Q: What does HSE12 give for the (010) surface plane of orthorhombic MnFe<sub>2</sub>Co<sub>8</sub>Ni (Cmm2) (10.5 Å film) (remark: doubtful: it includes the strain energy of another functional's geometry)?
A: The surface energy is 1.28 J/m².

Task: estimate the HISS result for the (100) surface plane of monoclinic Pd<sub>2</sub>Au<sub>6</sub>Al (C2/m) (21.1 Å film) (remark: doubtful: it includes the strain energy of another functional's geometry).
Answer: surface energy 1.04 J/m²

Q: What does PET-OMat-S (machine-learned potential) give for the (110) surface of CaLa2Pt2PdSn3 (Amm2) (7.9 Å film)?
A: The surface energy is 0.99 J/m².

Task: estimate the DFT-r2SCAN result for the (101) surface plane of tetragonal silver tetrabromomercurate (Ag<sub>2</sub>HgBr<sub>4</sub>) (I-42m) (16.1 Å film).
Answer: surface energy 0.11 J/m²

Task: estimate the DFT-HSE06 result for the (010) surface plane of monoclinic Ti<sub>3</sub>VC<sub>2</sub>N<sub>2</sub> (C2/m) (4.5 Å film) (remark: doubtful: it includes the strain energy of another functional's geometry).
Answer: surface energy 3.21 J/m²

Task: estimate the DFT-PBEsol result for the (10-10) surface of NbNi2 (P63/mmc) (4.1 Å film).
Answer: surface energy 2.59 J/m²

Task: estimate the MACE-MPA-0 (machine-learned potential) result for the (010) surface of LuO2 (C2/m) (3.6 Å film).
Answer: surface energy 1.29 J/m²

Task: estimate the DFT-HSE06 result for the (110) surface plane of cubic Ba<sub>2</sub>ZnIn (Fm-3m) (11.6 Å film) (remark: doubtful: it includes the strain energy of another functional's geometry).
Answer: surface energy 0.42 J/m²

Task: estimate the SevenNet-0 (machine-learned potential) result for the (001) surface plane of monoclinic BiGaO<sub>3</sub> (P2<sub>1</sub>/c) (11.3 Å film).
Answer: surface energy 0.34 J/m²

Task: estimate the SevenNet-0 (machine-learned potential) result for the (010) surface plane of monoclinic CeCoC<sub>2</sub> (Cc) (10.4 Å film).
Answer: surface energy 1.27 J/m²

Q: What does SG4 give for the (100) surface plane of tetragonal FrLiZnPo<sub>2</sub> (I-4m2) (9.1 Å film) (remark: doubtful: it includes the strain energy of another functional's geometry)?
A: The surface energy is 0.25 J/m².

Task: estimate the DFT-r2SCAN result for the (001) surface plane of monoclinic Ca<sub>3</sub>Au<sub>4</sub>Ge<sub>2</sub> (C2/m) (15.9 Å film).
Answer: surface energy 0.67 J/m²

Q: What does HSE12 give for the (001) surface plane of orthorhombic MnAl<sub>2</sub>Ge (Cmcm) (7.9 Å film) (remark: doubtful: it includes the strain energy of another functional's geometry)?
A: The surface energy is 1.26 J/m².

Task: estimate the PET-OMAD-S (machine-learned potential) result for the (100) surface plane of tetragonal RbNaS (P4/nmm) (4.7 Å film).
Answer: surface energy 0.28 J/m²

Task: estimate the HISS result for the (110) surface of NbWO4 (I41md) (4.9 Å film) (remark: doubtful: it includes the strain energy of another functional's geometry).
Answer: surface energy 1.53 J/m²

Q: What does MS-PBEl give for the (010) surface plane of monoclinic Mo<sub>2</sub>AsS<sub>2</sub> (P2<sub>1</sub>/m) (9.5 Å film) (remark: doubtful: it includes the strain energy of another functional's geometry)?
A: The surface energy is 1.11 J/m².

Task: estimate the DFT-PBEsol result for the (100) surface plane of tetragonal RuRh<sub>4</sub>Pt<sub>4</sub> (I4/mmm) (12.2 Å film).
Answer: surface energy 2.61 J/m²

Q: What does DFT-r2SCAN give for the (001) surface plane of alpha-neptunium (5.9 Å film)?
A: The surface energy is 2.42 J/m².

Task: estimate the r²SCAN+SOC result for the (110) surface plane of monoclinic Hf<sub>8</sub>C<sub>2</sub>N<sub>3</sub> (C2/m) (11.0 Å film) (remark: doubtful: it includes the strain energy of another functional's geometry).
Answer: surface energy 2.35 J/m²

Q: What does DFT-r2SCAN give for the (100) surface plane of tetragonal HfWO<sub>4</sub> (P4/nmm) (3.5 Å film)?
A: The surface energy is 1.09 J/m².

Q: What does PET-OMat-S (machine-learned potential) give for the (001) surface plane of tetragonal zinc tantalate (ZnTa<sub>2</sub>O<sub>6</sub>) (P4<sub>2</sub>/mnm) (13.7 Å film)?
A: The surface energy is 1.67 J/m².

Q: What does DFT-HSE06 give for the (010) surface of BeZnTe2 (Pna21) (4.1 Å film)?
A: The surface energy is 0.24 J/m².

Task: estimate the DFT-PBEsol result for the (100) surface plane of tetragonal SrTaIr<sub>2</sub>Al (I-4m2) (6.3 Å film).
Answer: surface energy 1.66 J/m²

Task: estimate the DFT-r2SCAN result for the (110) surface plane of tetragonal Sr<sub>3</sub>CaS<sub>4</sub> (P4/mmm) (14.7 Å film).
Answer: surface energy 0.45 J/m²

Task: estimate the PET-OMAD-S (machine-learned potential) result for the (10-10) surface plane of hexagonal ScPdP (P-62m) (17.0 Å film).
Answer: surface energy 1.71 J/m²

Task: estimate the DFT-r2SCAN result for the (100) surface plane of tetragonal Ca<sub>6</sub>AuAg (I4/mmm) (5.2 Å film).
Answer: surface energy 0.54 J/m²

Q: What does DFT-r2SCAN give for the (001) surface of BeTlBr3 (C2/m) (10.8 Å film)?
A: The surface energy is 0.05 J/m².

Q: What does DFT-HSE06 give for the (11-20) surface plane of hexagonal Sc<sub>2</sub>AsTe (P6<sub>3</sub>/mmc) (9.8 Å film) (remark: doubtful: it includes the strain energy of another functional's geometry)?
A: The surface energy is 1.06 J/m².

Task: estimate the HISS result for the (10-10) surface plane of trigonal Pb<sub>3</sub>Sn<sub>3</sub>S<sub>2</sub>Se<sub>4</sub> (P-3m1) (3.6 Å film) (remark: doubtful: it includes the strain energy of another functional's geometry).
Answer: surface energy 0.40 J/m²

Task: estimate the MACE-MPA-0 (machine-learned potential) result for the (110) surface plane of monoclinic Nb<sub>4</sub>VC<sub>5</sub> (C2/m) (5.9 Å film).
Answer: surface energy 2.62 J/m²

Task: estimate the DFT-r2SCAN result for the (001) surface plane of tetragonal IrIn<sub>2</sub>O<sub>6</sub> (P4<sub>2</sub>/mnm) (4.9 Å film).
Answer: surface energy 1.79 J/m²

Task: estimate the SCAN result for the (110) surface plane of orthorhombic Mg<sub>2</sub>MnGaN<sub>4</sub> (Pmn2<sub>1</sub>) (8.5 Å film) (remark: doubtful: it includes the strain energy of another functional's geometry).
Answer: surface energy 1.42 J/m²